Calculated properties

Formula & Symmetry & System & Functional & Result \\
\hline
ZnBaSiO$_4$ & P6$_3$ & - & hybrid DFT (HSE06) & high-frequency relative permittivity 2.89; refractive index n 1.70; optical anisotropy Δn 0.013; sub-bandgap reflectance 0.067; optical polarizability 9.63 Å³ per formula unit \\
PdMgSr$_3$O$_6$ & R$\bar{3}$c & - & DFT (r2SCAN) & frequency of the strongest IR mode 573 cm⁻¹; band strength A of the most intense IR absorption 1652 km/mol; summed IR intensity ΣI_IR 6370 km/mol; max. polar LO freq. 650 cm⁻¹ \\
VCaSi$_2$O$_6$ & C2/c & - & r²SCAN+U and HSE06 & frequency of the strongest IR mode 868 cm⁻¹; band strength A of the most intense IR absorption 1080 km/mol; summed IR intensity ΣI_IR 7032 km/mol; max. polar LO freq. 1138 cm⁻¹ \\
AlSiO$_3$ & P$\bar{3}$1m & - & DFT (r2SCAN) & high-frequency relative permittivity 2.95; vibrational part of the static dielectric constant 3.77; refractive index n 1.72; optical anisotropy Δn 0.019; sub-bandgap reflectance 0.070; optical polarizability 5.05 Å³ per formula unit \\
CsH$_2$F$_3$ & P2$_1$2$_1$2$_1$ & - & DFT (r2SCAN) & static relative permittivity 5.7 \\
Be$_2$Ge$_2$AsP$_3$ & C2 & - & HSE06 with spin–orbit coupling & intrinsic Seebeck coefficient at 900 K 82 μV/K \\
PbFCl-type YSF & - & n-type carriers & r²SCAN with spin–orbit coupling & thermoelectric power at 900 K and a carrier density of 1e+18 cm⁻³ -536 μV/K; thermoelectric power at 900 K and a carrier density of 1e+19 cm⁻³ -339 μV/K; thermoelectric power at 900 K and a carrier density of 1e+20 cm⁻³ -156 μV/K \\
HfNi2Si2 & I4/mmm & - & DFT (r2SCAN) & square root of the per-axis mean-square displacement (MSD) of Hf at 0 K 0.031 Å; square root of the per-axis mean-square displacement (MSD) of Ni at 0 K 0.040 Å; square root of the per-axis mean-square displacement (MSD) of Si at 0 K 0.044 Å \\